Formula & Symmetry & Case & Functional & Lowest Γ-point phonon frequency excluding acoustic modes (imaginary reported as negative) [cm⁻¹] \\
\hline
TaReS$_{3}$Se & P3m1, no. 156 & - & HSE06+D3(BJ) & 30.47 \\
NbO (niobium(II) oxide) & Pm-3m & +1% uniaxial strain along [111] & r²SCAN & 127.9 \\
AlN$_3$Y$_2$ & P-3m1 & - & PBEsol & 125.4 \\
Zr3SSeTe4 & P3m1 & - & r2SCAN+rVV10 & 19.12 \\